Computed values

formula  symmetry  system  theory  remark  result
clean Ni(111) single-crystal surface  -  ordered monolayer of the phosphonic acid C12H24F3O3P (R-PO(OH)2 → RPO3H* + ½ H2, R = 12,12,12-trifluorododecyl), 3.85 × 10¹⁴ molecules/cm², 1 per cell  rev-vdW-DF2  not checked against measurements; uncertain by about 0.2 μB  change in the ferromagnetic slab's spin moment on coating 0.2 μB per molecule
a-HfO2 dosed with 2.5 HCl per nm², starting from the bare surface  -  recoil ejection of Hf from the surface, kick along the outward normal to the Hf atom, which has 5 Hf-O and 2 Hf-Cl bonds to the surface and lies 1.56 Å below the highest atom, 1.19 nm² cell at 0 K, one trajectory after a recoil of 19.06 eV, the departing fragment being the kicked atoms with any ligands that hung on them, less any that have broken away  r²SCAN molecular dynamics  may be off, as the trajectory didn't conserve energy well; a learned potential made the glass  rise of the departing fragment (at 11.8 fs) 0.53 Å; rise of the departing fragment (at 23.8 fs) 1.03 Å; rise of the departing fragment (at 37.3 fs) 1.53 Å; rise of the departing fragment (at 52.3 fs) 2.03 Å; rise of the departing fragment (at 70.3 fs) 2.51 Å; rise of the departing fragment (at 95.8 fs) 3.02 Å
α-BeO  -  defect pair of a Li atom occupying a Be lattice site and a B atom occupying a Be lattice site, charge-state-specific ground-state geometry  DD-r²SCAN  not checked against measurements  lowest principal value of the elastic dipole (positive if it expands the crystal) (charge 0) 1.0 eV; middle principal value of the elastic dipole (positive if it expands the crystal) (charge 0) 1.9 eV; highest principal value of the elastic dipole (positive if it expands the crystal) (charge 0) 4.2 eV
surface reaction Si3H8* → SiH3SiH2SiH2* + H* on silicon-terminated Mo3Si(110) precovered with 3.7 N(CH3)2/nm²  -  supercell area of 1.35 nm²  harmonic transition-state theory on rev-vdW-DF2  this method missed its lab check on clean surfaces' barriers; the layer rearranges into a higher form than its reference, and a lower one may exist; the search may have missed a lower arrangement of the layer  log10 of the backward rate constant in s⁻¹ (300 °C, per site at unit coverages) 8.0; log10 of the reaction probability per collision from the gas (300 °C, if the layer doesn't block it) 0.0
3C-GaP  -  defect pair of a Zn atom occupying a Ga lattice site and a S atom occupying a P lattice site, q = 0  DFT-r2SCAN  -  Bader charge of P (mean over 3 atoms 2.9 Å from the defect's centre) -0.81 e; Bader charge of Ga (mean over 3 atoms 3.0 Å from the defect's centre) 0.87 e; Bader charge of P (mean over 2 atoms 4.0 Å from the defect's centre) -0.80 e; Bader charge of Ga (mean over 3 atoms 4.8 Å from the defect's centre) 0.80 e; Bader charge of P (mean over 3 atoms 4.9 Å from the defect's centre) -0.80 e
amorphous In-Zn oxide (In:Zn = 5:1)  -  O atom (bonded to 4 In; 2.70 Å from the defect) at an O vacancy (charge 0; the missing O was bonded to 4 In; nearest metals In at 1.9 Å, In at 1.9 Å, In at 2.3 Å, In at 2.4 Å and In at 3.8 Å)  LAK on r²SCAN geometries  such values missed their lab check; a learned potential made the glass; it may ionize in a larger cell  quadrupole coupling C_Q of ¹⁷O 2.66 MHz
elementary step NH2* → NH* + H* on the Si-terminated (210) surface of HfSi (cell with b < c < a)  -  -  optB88-vdW//rev-vdW-DF2  not checked against measurements  reaction energy (each species adsorbed separately) -0.49 eV
aqueous cleavage of the Si-O bond of Si(OH)3-OAs(OH)2 (a cluster model of arsenic-doped oxide) by two HF  -  extra explicit H2O: 3, etchant: 1 mol/L, preassociated, mechanism: associative  r²SCAN-D4/SMD//B3LYP-D4  this method missed its lab check  Gibbs energy of the reactant complex relative to the separated reactants (25 °C) 8.8 kJ/mol; Gibbs energy of the first transition state relative to the separated reactants (Si-F forms, 25 °C) 48.7 kJ/mol; Gibbs energy of the first intermediate relative to the separated reactants (adduct, 25 °C) 15.1 kJ/mol; Gibbs energy of the second transition state relative to the separated reactants (2 H transfers, 25 °C) 32.8 kJ/mol; Gibbs energy of the second intermediate relative to the separated reactants (adduct, 25 °C) 26.7 kJ/mol; Gibbs energy of the third transition state relative to the separated reactants (Si-O breaks, 25 °C) 27.6 kJ/mol
gas-phase oxidative addition Rh(acac) + Cl2 → Rh(acac)Cl2  -  acac: acetylacetonate  ωB97X-D3(BJ)  a ground state's spin is unsure  Hirshfeld charge on the Rh in the first reactant 0.36 e
3R-MoS2  R3m  Ba on Mo's site  r²SCAN+rVV10 with HSE06 band edges  a further charge may be stable  highest stable charge 0.00 e; lowest stable charge -2 e
Si3Ge (P-4m2) doped with manganese to 7.5×10²⁰ cm⁻³ (6.25% of the germanium sites)  -  ordered alloy, periodically repeated neutral dopants, lattice constants fixed at the undoped r2SCAN values, no SOC  DFT-r2SCAN  not checked against measurements  band velocity relative to the undoped band's (corrected for the array's band folding, conduction band, at the level that one electron per dopant would reach) 0.92; spectral weight kept by the unfolded band (conduction band, at the level that one electron per dopant would reach) 81 %; share of the band on Mn (conduction band, at the level that one electron per dopant would reach) 18 %; share of the band on the replaced atom before doping (conduction band, at the level that one electron per dopant would reach) 1.7 %
hexagonal Os  P6_3/mmc, hexagonal  Zn on a lattice site  PBEsol on r²SCAN geometries  not checked against measurements  solution energy (against bulk Zn) 1.23 eV